Calculated properties

When monoclinic TlMgInI₂Br₄ (C2) is calculated with DFT-r2SCAN, the mean Mg-site bond distance (CN = 6) is 2.769 angstrom.